First-principles data

1. a-InGaZnO$_{4}$ model prepared by cooling at 270 K/ps, O atom (bonded to 1 In and 2 Ga at 1.82 to 2.15 Å), defect-free, melt-quenched sample 8: LAK on r2SCAN geometries (remark: such values missed their lab check; a learned potential made the glass) ¹⁷O QCC (C_Q) 4.39 MHz